| crystal | symmetry | system | theory | V/N [Å^3/atom] |
|---|---|---|---|---|
| Al4C2Ge | R3m | at 9 GPa | r2SCAN | 13.2 |
| ZnPtNa₂ | #123 | - | SevenNet-l3i5 (machine-learned potential) | 19.9 |